Formula; System; Method; Remark; Ionization energy [eV]
GaS; sheet, +3.6% biaxial strain in its plane; PBE0; -; 7.00
ordered WS0.5Se1.5; atomically thin sheet, in-plane uniaxial ε = +1%, ⊥ shortest lattice translation; PW91; doubtful; 5.18
MoSSe; sheet; DFT-r2SCAN; doubtful; 5.46
CoBrCl; atomically thin sheet, +1.5% in-plane biaxial strain; PW91; -; 6.23
InSb3Se2Te4; atomically thin sheet; DFT-PBE; doubtful; 4.94
ordered Zr0.25Ti0.75S2; atomically thin sheet; DFT-PBE; -; 5.97
W3S4Se2; sheet, +3% uniaxial strain along a shortest lattice vector; DFT-PBEsol; doubtful; 5.31
ordered Sn0.5Ge0.5S; atomically thin sheet; DFT-r2SCAN; -; 4.94
Ga2Te2ClI; sheet, +1.5% biaxial strain in its plane; rSCAN; doubtful; 6.45
SnSb2Te4; sheet; DFT-HSE06; doubtful: the step to a band edge, which was taken from another method's bands, may not hold here; 4.93
ZrPI; atomically thin sheet, +2% in-plane biaxial strain; DFT (LDA); doubtful; 6.64
TiSnS4; atomically thin sheet; DFT-PBE; -; 6.39
ZrSnS4; sheet, +1.5% uniaxial strain in its plane, at right angles to a shortest lattice vector; HSE06@PBE; -; 7.11
ZrS2; sheet; DFT-PBE; -; 6.45
ZrSeTe; atomically thin sheet; DFT (LDA); doubtful; 5.56
ordered SnS0.75Se0.25; atomically thin sheet; HSE06@PBE; doubtful; 4.34
WTe2 (tungsten ditelluride); atomically thin sheet, +0.75% in-plane biaxial strain; DFT-PBE; -; 4.72
GaSbSe2Te; sheet, +4.5% biaxial strain in its plane; HSE06@PBE; doubtful; 5.92
ordered Hf0.5Zr0.5Se3; atomically thin sheet, +3% in-plane biaxial strain; DFT-PBE; doubtful; 5.30
ordered Sn0.5Ge0.5SSe; atomically thin sheet, -2% uniaxial strain along the shortest lattice vector; DFT-r2SCAN; -; 5.94
LiBiCl4; atomically thin sheet; DFT-PBEsol; -; 7.40
CdSc2Se4; sheet; DFT-HSE06; -; 5.82
ordered SnS0.5Se0.5; atomically thin sheet, +2.4% uniaxial strain along the shortest lattice vector; HSE06@PBE; -; 4.51
GeSe (germanium selenide); atomically thin sheet, using the GeS cell parameters; optB88-vdW; doubtful: it relaxed to a cell whose proportions differ from the given one's by over 8%; 4.51
Sb2SeTe2; atomically thin sheet, +1% in-plane biaxial strain; DFT-PBEsol; doubtful; 5.53
WSe2 (tungsten diselenide); atomically thin sheet, using the WS2 cell parameters; DFT-PBEsol; -; 5.01
BiSbSTe2; atomically thin sheet; PBEsol+D3(BJ); doubtful; 4.89
HfSe2 (hafnium diselenide); atomically thin sheet; DFT-PBE; -; 5.58
ZrTe2I2; sheet, on the lattice of ThTe2I2; DFT-PBEsol; -; 5.29
AgBiCl4; sheet, +1% uniaxial strain along a shortest lattice vector; DFT-PBE; -; 6.58
GaSe (gallium selenide); atomically thin sheet, +1.6% in-plane biaxial strain; DFT-PBE; -; 5.75
PbPS3; sheet, +2% biaxial strain in its plane; LAK; -; 6.50